Computed values

formula; symmetry; case; expt.; theory; result
In2GaP3; No. 31; zinc substituting for gallium (Zn_Ga), 1 of 4 replaced; -; MACE-MPA-0 (machine-learned potential); substitution energy E_sub 0.21 eV
V7Pd; I4/mmm; -; -; hybrid DFT (HSE06); mean density of states in a window of roughly ±0.4 eV centred on EF 0.682 states/eV per atom
Pt6Ni5Si; No. 12; -; -; DFT (PBEsol); "spin polarisation near the Fermi level -31.81 %; maximum site-projected spin moment 0.662 Bohr magnetons"
zinc blende lithium bromide; -; tellurium substituting for bromine (Te_Br), 1 of 27 replaced; undoped LiBr (NaCl structure, Fm-3m): band gap 7.95 eV; hybrid DFT (HSE06); "calculated largest energy gap near the Fermi level 3.164 eV; calculated HOMO-LUMO gap 1.209 eV; M_tot per cell 1 Bohr magnetons; maximum site-projected spin moment 0.552 Bohr magnetons"
(110)-oriented MgLaNiAl surface; No. 36; 7.9 Å thick; -; hybrid DFT (HSE06); mean density of states in a window of roughly ±0.2 eV centred on EF 0.506 states/eV per atom
HfS2Cl2; -; tellurium substituting for chlorine (Te_Cl) in a sheet, 1 of 12 replaced; -; DFT (r2SCAN); electron affinity 5.24 eV
ordered Hg0.5Zn0.5S; -; (110) thin film, ~8 Å thick, indexed on the ordered crystal's axes, outermost S replaced by Se; -; N12-SX; calculated min. direct gap 2.424 eV
Ca2S; R-3m; neutral Ca vacancy (3-fold site), 24-atom cell; -; DFT (r2SCAN); "average outward displacement of the defect's nearest neighbors 0.049 Å; max. displacement of host atoms 0.117 Å"